{"formula": "clean cobalt (0001) surface", "case": "reaction HfCl4 → HfCl3* + Cl* at a full inhibitor layer of 3-hexyne (bound by hexyne → C6H9* + ½ H2; 3.4 per nm²), less one molecule per cell,, 1.47 nm² surface unit cell", "xc": "r2SCAN+rVV10", "Bader charge of the reacting Co atom at the transition state [e]": 0.09, "Bader charge of the reacting Hf atom at the transition state [e]": 2.15, "Bader charge of the reacting Cl atom at the transition state [e]": -0.62}